Computed values

[HISS] (11-20) Sc4C2F surface (R-3m, No. 166), t_film = 4.9 Å: theoretical electronic band gap = 0.0 eV
[GGA-PBEsol] (010) P4N6O surface (Pnnm, No. 58), t_film = 6.9 Å: ionization potential = 6.7 eV
[r²SCAN] TiRh6Al5 (Cmmm), neutral Al vacancy (site 3 of 3), 36-atom cell: DOS near EF (about ±0.4 eV) = 0.295 states/eV per atom
[r2SCAN+D3(BJ)+SOC] (010) Zn2SnRb2Te4 surface (C2/m, No. 12), t_film = 4.4 Å (remark: doubtful: it includes the strain energy of another functional's geometry): surface energy γ = 0.3 J/m2
[r²SCAN] CoTa2 (I4/mcm, No. 140), Ir dopant on a Co site (Ir_Co), on 1 of 8 sublattice sites: DOS near EF (about ±0.4 eV) = 0.862 states/eV per atom
[r2SCAN+D3(BJ)] VBr2I (Cmcm, No. 63), Cl dopant on a Br site (Cl_Br), on 1 of 16 sublattice sites: mean dopant–neighbour distance over the 2 closest atoms = 2.380 Å
[r2SCAN+D3(BJ)] TiMgN2 (R-3m, No. 166): cell volume per atom = 10 Å³/atom
[HSE] EuMg2, (10-10)-oriented film, ~11 Å thick, outermost Eu replaced by Sr: total magnetic moment per atom = 1.3 μ_B/atom
[GGA-PBEsol] Mo2SSe2Te, O dopant on a S site (O_S) in a sheet, on 1 of 6 sublattice sites (remark: doubtful): ionization potential = 5.3 eV
[GGA-PBEsol] TaNi2Al, (110) film, about 13 Å thick, with Fe for the outermost Ni: average nearest-neighbor distance = 2.481 Å, thickness excluding van der Waals radii = 10.66 Å, nearest-neighbor distance between a substituted site and the rest of the film = 2.370 Å
[HSE] In4S3Se3 (Cm), neutral In vacancy (site 1 of 4), 30-atom cell: theoretical widest band gap in the vicinity of the Fermi level = 0.912 eV, theoretical HOMO-LUMO gap = 0.912 eV, total spin magnetic moment of the cell = 1 μB, largest atomic spin magnetic moment = 0.437 μB
[GGA-PBEsol] (100) AuNbHf surface (P4/nmm, No. 129), t_film = 8.5 Å: electron work function = 3.9 eV